First-principles data

- ZrNbC2 in P-3m1: PBEsol+DMFT maximum PM-phase persistent d-shell moment 0.077 Bohr magnetons, largest unscreened (instantaneous) d-shell local moment 1.658 Bohr magnetons, mass enhancement m*/m 1.040
- Y₅Lu₃Sb₈ in R-3m, rhombohedral: MACE-MPA-0 (machine-learned potential) minimum optical phonon frequency ω_min at the Γ point (imaginary modes negative) 52.11 1/cm